Simulation summary

## Tm(SeO3)Cl (space group Pnma, No. 62)
r²SCAN results
electronic permittivity: 3.21
ionic permittivity: 5.05
refractive index: 1.79
birefringence: 0.095
reflectance below the gap: 0.080
electronic polarisability: 10.8 Å³ per formula unit

## Sb4Te3 (space group R-3m, No. 166), T = 300 K
r2SCAN+rVV10 results
frequency below which heat is carried in 100 nm grains (50%): 47 cm-1
frequency below which heat is carried in 100 nm grains (90%): 115 cm-1

## Zr3S (space group Cmcm, No. 63)
r²SCAN results
resistivity at 300 K (a): 60 μΩ cm
resistivity at 300 K (b): 63 μΩ cm
resistivity at 300 K (c): 79 μΩ cm

## KBi2CuS4 (space group Cmc21, No. 36)
r²SCAN results
remark: signs depend on the cell's orientation
piezoelectric stress coefficient (e15): 0.35 C/m²
piezoelectric stress coefficient (e24): 0.03 C/m²
piezoelectric stress coefficient (e31): 0.80 C/m²
piezoelectric stress coefficient (e32): 1.39 C/m²
piezoelectric stress coefficient (e33): 2.10 C/m²

## Cu3Sn (space group P63/mmc, No. 194), Cu 2p XPS peak, reference: copper, in space group 225
r²SCAN results
binding energy from the Fermi level: 933.18 eV
binding energy shift: 0.48 eV
initial state part of the shift: 0.31 eV
screening part of the shift: 0.18 eV

## Na4Ga3Si3O12Cl (space group P-43n, No. 218), T = 300 K
r²SCAN results
frequency below which heat is carried in 100 nm grains (50%): 48 cm-1
frequency below which heat is carried in 100 nm grains (90%): 118 cm-1

## Ca2MgAs2 (space group Cmc21, No. 36)
HSE06 + spin-orbit coupling results
undoped carriers of each sign (900 K): 7.3e+14 per cm³

## ordered PbZr0.75Ti0.25O3 (space group Cm, No. 8), conduction-band electrons
r2SCAN + spin-orbit coupling results
Seebeck coefficient at 300 K (doping 1e+18 per cm³): -428 μV/K
Seebeck coefficient at 300 K (doping 1e+19 per cm³): -241 μV/K
Seebeck coefficient at 300 K (doping 1e+20 per cm³): -107 μV/K
Seebeck coefficient at 300 K (doping 1e+21 per cm³): -50 μV/K